rhombohedral BInP2(11-20) (#160), 7.4 Å slab
functional: revPBE
electron affinity (EA): 4.28 eV

B1 magnesium sulfide(001), 7.8 Å slab
functional: DFT (PBEsol)
electron affinity (EA): 2.83 eV